Calculated properties

We ran rVV10 on Nb1 Pt1 S8 Sn2 (P2/m) and found that its volume is 22.2 Å³ per atom.
When an Ag1 Ga1 Te2(010) slab (P2_1/c) (8.2 Å thick) is calculated with HISS+SOC, the ionization energy is 5.80 eV.
When Pt3Sn4 (R-3m) is calculated with SCAN, the density of states within about 0.4 eV of the Fermi level is 0.307 states/eV per atom.
When a Cr1 Rh2(001) slab (Cmcm) (10.5 Å thick) is calculated with r²SCAN, the work function is 4.96 eV.
When the neutral Se vacancy (3-fold site) in Pd1 S2 Se4 V2 (C2/m) (supercell of 27 atoms) is calculated with r2SCAN+rVV10, the density of states within about 0.4 eV of the Fermi level is 0.303 states/eV per atom, the spin polarisation near the Fermi level is 23.18 %, the net spin moment of the cell is 2.454 μB and the largest spin moment on one atom is 0.889 μB.
We ran HSE06 on a Ba1 O6 Pt1 Te1(11-20) slab (P312) (7.9 Å thick) (remark: doubtful: the cells may differ in a second way, such as a distortion that only some of them made, so their differences needn't come from the stated change) and found that its surface energy is 1.41 J/m².
We ran PBEsol+DMFT on the neutral Ca vacancy in Ca1 O4 Pd2 (I4_1/a) (supercell of 28 atoms) and found that its largest lasting moment of a d shell in the paramagnet is 0.250 μB and its largest instantaneous moment of a d shell is 1.239 μB.
We ran r²SCAN on Ga substituting for Al (next to 8 Al, 4 Co, 1 Cu and 1 Ru) in RuCo3CuAl3 (P4mm) (1 in 12) and found that its lattice constant a is 3.005 Å, its lattice constant c is 10.92 Å, its mean distance from the doped site to its 14 nearest neighbours is 2.718 Å and its change in volume per atom is 0.050 %.
We ran SevenNet-l3i5 (machine-learned potential) on the neutral Ti vacancy (site 1 of 2) in ordered Zr0.25Ti0.75O2 (P-4m2) (48-atom cell, μi = μi(pure element)) and found that its formation energy is 14.45 eV.
We ran PET-MAD-S 1.6+D3(BJ) (machine-learned potential) on ordered Hf0.5Ti0.5S2 (C2/m) and found that its formation energy is -1.74 eV per atom.
When an ordered Sc0.4In0.2Al0.4N(010) slab (Imm2) (8.8 Å thick) is calculated with AM05 (remark: doubtful: it includes the strain energy of another functional's geometry), the surface energy is 1.08 J/m².
When a Nb atom occupying a Mo lattice site in ordered Mo0.5W0.5STe (P-6m2) (sublattice concentration 1/4) is calculated with r²SCAN (remark: doubtful: it includes the strain energy of another functional's geometry), the substitution energy is -0.34 eV.
When neutral N in an interstitial position in Fe3 Mn5 (Cmmm) (32-atom host supercell, Mn-rich regime) is calculated with GGA-PBEsol (remark: doubtful), the formation energy is -1.45 eV.
We ran HISS on the (101) surface of Zr8Au (I4/mmm) (11.6 Å film) (remark: doubtful: it includes the strain energy of another functional's geometry) and found that its surface energy is 1.79 J/m².
We ran LDA on an ultrathin sheet of Mo1 S4 Te2 W2 (Cm) (1L nanosheet) and found that its hole mass (harmonic mean over directions) is 4.746 m_e.
When Pt substituting for Rh (next to 11 Nb and 3 Rh) in Nb13Rh3 (Amm2) (1 in 6) is calculated with GGA-PBEsol, the substitution energy is -0.35 eV.
When an ultrathin sheet of orthorhombic CuGeO3 (1L nanosheet) is calculated with r2SCAN+D3(BJ) (remark: not the ground state), the largest spin moment on one atom is 0.656 μB.
When Bi1 Ga1 Se3 (P2_1/m) is calculated with GGA-PBEsol, the formation energy is -0.38 eV per atom.
When a Ni2 W1(10-10) slab (P6/mmm) (7.0 Å thick) is calculated with GGA-PBEsol, the density of states within about 0.2 eV of the Fermi level is 1.012 states/eV per atom.
When a neutral Sn vacancy in InGa2Sn (P4/nmm) (32-atom cell) is calculated with rMS-RPBEl (remark: doubtful), the density of states within about 0.4 eV of the Fermi level is 0.505 states/eV per atom.
When a Br5 Fr4 Rb1(010) slab (Immm) (10.9 Å thick) is calculated with HSE06, the electron affinity is 1.39 eV.
We ran HSE06 on Hg substituting for Zn in FeZnO3 (R-3) (1 in 8) (remark: doubtful: the run may have ended in a false, metastable or unconverged electronic or spin state) and found that its net spin moment of the cell is 20 μB and its largest spin moment on one atom is 4.204 μB.
We ran BEEF-vdW on Li substituting for W in WP2 (Cmc21) (12.5% Li) and found that its density of states within about 0.4 eV of the Fermi level is 0.261 states/eV per atom.
When a Nb5 Sn1(100) slab (Cmmm) (4.6 Å thick) is calculated with HSE03, the calculated band gap is 0.00 eV.
We ran r²SCAN on the (100) surface of TiFePt2 (I4/mmm) (7.7 Å film) (remark: doubtful) and found that its magnetic moment is 0.57 μB per atom.
We ran GGA-PBEsol on C2 V3 (P4/mbm) and found that its formation energy is -0.47 eV per atom.
We ran BEEF-vdW on a Te atom occupying a Sb lattice site in ordered Sc2As0.5Sb0.5Bi (P2/m) (sublattice concentration 1/4) (remark: doubtful: it includes the strain energy of another functional's geometry) and found that its substitution energy is -0.57 eV.
We ran HSE06 on an Al2 Ca1 Te4(100) slab (P4/nbm) (12.0 Å thick) and found that its mean distance to the nearest neighbour is 2.723 Å, its distance between the film's outermost nuclei is 11.13 Å and its shortest distance between two atoms is 2.608 Å.
We ran SCAN+rVV10 on an Al atom occupying a Ga lattice site in Ga2 Mn3 Si1 Tb3 (P31m) (sublattice concentration 1/6) and found that its density of states within about 0.4 eV of the Fermi level is 1.240 states/eV per atom, its spin polarisation near the Fermi level is -53.07 %, its net spin moment of the cell is 85.24 μB and its largest spin moment on one atom is 5.951 μB.
When Li substituting for Pd (5-fold site) in Ca2RhPd3Ge4 (P-4m2) (8.33% Li) is calculated with HSE06, the density of states within about 0.4 eV of the Fermi level is 0.342 states/eV per atom.
When a sheet of Zr3VS8 (R-3m) (2 layers) is calculated with r2SCAN+D3(BJ), the mean distance to the nearest neighbour is 2.472 Å, the height between the outermost atoms is 8.914 Å and the mean spacing of the layers is 5.951 Å.
When a Ca1 Ru1 Sn1(100) slab (P4/nmm) (11.3 Å thick) is calculated with HSE06, the calculated band gap is 0.00 eV.